Computed values

formula, symmetry, functional, specific surface energy of the easiest face in its most favourable termination [J/m^2]
La₃Ni₂Ga₃ intermetallic, C2/m, r2SCAN meta-GGA, 0.71